First-principles data

| Formula | System | Theory | Remark | Core-level O 1s binding energy (from the vacuum level of the adsorbate-free surface, calibrated to one measured line) [eV] |
|---|---|---|---|---|
| silicon (100) surface (2×1) whose dimers each carry one hydrogen atom and one OH group, with all the groups on the same side of the row | O atom (in CO2; bonded to C) of reacted CO2 (inserted into a surface Si-Si bond), adsorbate coverage of 0.85 per nm² | r²SCAN ΔSCF on r²SCAN+rVV10 geometries | other products may be lower; less sure, as electrons probably drifted into a level that the hole pulls down | 535.97 |